Calculated properties

Within r2SCAN+D3(BJ), BiAsSb₂S₃Te₃ in Pm is found to have a volume of 28.2 Å³ per atom. Cu₄P₂O₉ in Pnma was studied in HSE06, where its theoretical band gap equals 3.50 eV. zircon VLuO₄ (+0.5% strain applied along the [110] axis) was studied in HLE16 (remark: doubtful), where its hole mass (harmonic mean over directions) equals 5.351 m_e. BaLa2Se3 in P-3m1 was studied in PBEsol, where its density of states within about 0.2 eV of the Fermi level equals 0.451 states/eV per atom, its shear modulus (Hill average) equals 32.13 GPa, its Young's modulus (Hill average) equals 82.31 GPa, its elastic constant C11 equals 102.7 GPa, its elastic constant C12 equals 33.28 GPa and its elastic constant C13 equals 50.01 GPa. Within HSE06+BSE, C₇H₃F₂As in P2₁/m is found to have a binding energy of the lowest direct exciton of 1.801 eV and an energy of the lowest bright exciton of 2.109 eV. Within AM05, TaTi₃C₃ in Cmcm is found to have a density of states within about 0.4 eV of the Fermi level of 0.369 states/eV per atom. Ag4SeO5 in I4/m (on the lattice of Ag4TeO5) was studied in PBEsol, where its density of states within about 0.2 eV of the Fermi level equals 0.341 states/eV per atom. Within r²SCAN, Ga₃CuAs₂Se₂ in P4̄m2 is found to have an energy of formation of -0.51 eV per atom. Within PBEsol, PdRbCsSe₂ in C2/m (36% unlike-species pairs, C2/m ordering) is found to have an energy relative to the C2/m order with 71% unlike pairs of -3.079 meV/atom. HfSrSb₂ in R3̄m was studied in MACE-MPA-0 (machine-learned potential), where its energy of formation equals -0.74 eV per atom. AlSnMg₆ in P4/mmm was studied in vdW-DF2, where its volume equals 22.7 Å³ per atom. MoPdTe4 in Cm was studied in r2SCAN+rVV10, where its energy of formation equals -0.17 eV per atom.